Computed values

Calculations on the aqueous half-reaction [Cu(C2O4)(H2O)4] + e⁻ ⇌ [Cu(C2O4)(H2O)]⁻ + 3 H2O (ligand, in any protonation state: oxalate) with ωB97M-V/C-PCM//B3LYP-D4 with no outer waters and a literature proton hydration energy (remark: the same calculation in ωB97M-V/SMD missed its lab check) yield a standard reduction potential vs SHE of 0.20 V.
With r2SCAN-D4/SMD//B3LYP-D4 with 12 explicit outer waters, we obtain for the aqueous half-reaction [RuF3(OH)(H2O)2] + H⁺ + e⁻ ⇌ [RuF3(H2O)3] (remark: the method's mean absolute error on like measurements is 0.30 V) a standard reduction potential vs SHE of 0.43 V.
With ωB97M-V/SMD//B3LYP-D4 with no outer waters, we obtain for the formation of [Ce(OH)2(H2O)5]⁺ by H⁺-coupled single-electron reduction of [Ce(OH)3(H2O)4]⁺ in water (remark: this method missed its lab check; the method's mean absolute error on like measurements is 0.49 V) a standard reduction potential vs SHE of 1.26 V.
Calculations on the aqueous half-reaction [MoOF2(OH)2]⁻ + H2O + H⁺ + e⁻ ⇌ [MoF2(OH)3(H2O)]⁻ with LC-ωPBE-D3(BJ)/SMD//B3LYP-D4 with no outer waters (remark: the same calculation in ωB97M-V/SMD missed its lab check; the method's mean absolute error on like measurements is 0.44 V) yield a standard reduction potential vs SHE of -0.46 V.
With LC-ωPBE-D3(BJ)/SMD//B3LYP-D4 with no outer waters and a literature proton hydration energy, we obtain for the aqueous half-reaction [MoOCl(OH)3(H2O)]⁻ + e⁻ ⇌ [MoCl(OH)5]²⁻ (remark: the same calculation in ωB97M-V/SMD missed its lab check; the method's mean absolute error on like measurements is 0.44 V) a standard reduction potential vs SHE of -1.05 V.
Calculations on the aqueous half-reaction [RuOF4(OH)]⁻ + 2 H⁺ + 2 e⁻ ⇌ [RuF4(OH)(H2O)]⁻ with PBE0-D3(BJ)/SMD//B3LYP-D4 with no outer waters (remark: the same calculation in ωB97M-V/SMD missed its lab check; the method's mean absolute error on like measurements is 0.38 V) yield a standard reduction potential vs SHE of 1.59 V.
With PBE0-D3(BJ)/SMD//B3LYP-D4 with no outer waters, we obtain for the aqueous half-reaction [MoO3(OH)]⁻ + H2O + H⁺ + e⁻ ⇌ [MoO(OH)4]⁻ (remark: the same calculation in ωB97M-V/SMD missed its lab check; the method's mean absolute error on like measurements is 0.38 V) a standard reduction potential vs SHE of -0.24 V.
With r2SCAN-D4/SMD//B3LYP-D4 with 12 explicit outer waters, we obtain for the half-cell reaction [Au(OH)4]⁻ + 2 H⁺ + 2 e⁻ ⇌ [Au(OH)2]⁻ + 2 H2O (aqueous) (remark: the method's mean absolute error on like measurements is 0.30 V) a standard reduction potential vs SHE of 0.84 V.